elementary step CH3CH2CH3* + * → CH3CH2CH2* + H* on Ru(0001)
functional: RPBE//rev-vdW-DF2
remark: the reactant is unbound in this method, so this means little
activation energy (Ea) relative to the adsorbed reactant state: 0.97 eV

α-cristobalite SiO2(101) surface with 4.9 single silanols/nm², etch step (*O)3GeF + H2O(g) → (*O)2GeF(OH) + *OH (H2O breaking the Ge-O back bond; Ge in place of the reacting Si atom), simulation box with 1.63 nm² in-plane area
functional: r²SCAN+rVV10
energy of the highest occupied state of the initial slab, referenced to vacuum: -8.28 eV
lowest unoccupied level of the slab relative to the vacuum level before reaction: -1.99 eV
change in outward dipole moment per cell from the initial surface to the transition state: 0.13 e Å